{"compound": "trigonal Ti2NbMoN4", "space_group": "P3m1", "system": "uniaxially strained by +1% along [1-100], zero transverse strain", "method": "SevenNet-l3i5 (machine-learned potential)", "energy relative to the unstrained cell [meV/atom]": 1.483, "uniaxial stress, positive in tension [GPa]": 4.471}